DFT results

Formula & Space group & Case & Method & Remark & Result \\
\hline
Cu2I4BrCl & Pm, monoclinic & - & DFT-PBEsol & - & E_form -0.4 eV atom⁻¹ \\
C6H5BrN2 & P-1, triclinic & - & rVV10 & - & E_form -0.1 eV atom⁻¹ \\
InSiO3 & P-31m, trigonal & -3% [1-100] uniaxial strain & mBJ & - & calculated smallest direct gap 4.434 eV \\
Zn4CuPt5 & P4/mmm, tetragonal & - & DFT (LDA) & doubtful: it includes the strain energy of another functional's geometry & E_form -0.5 eV atom⁻¹ \\